Formula & Symmetry & System & Method & Remark & Isotropic hyperfine coupling constant of ⁶⁷Zn [MHz] & Axial component (A∥ − A$_{iso}$)/2 of the ⁶⁷Zn hyperfine tensor [MHz] \\
\hline
wurtzite ZnO & P6$_3$mc & complex of substitutional Ag on the Zn site and substitutional N on the O site, charge 0, spin 1, about C1 symmetry, nucleus: Zn with 3 O at 1.95 to 1.98 Å and 1 N at 1.97 Å, 1.97 Å from the atom with the most spin & DD-PBE0 on HSE06 geometries & the ground state is unsure; the isotropic part lacks core polarization & -12.4 & 1.53 \\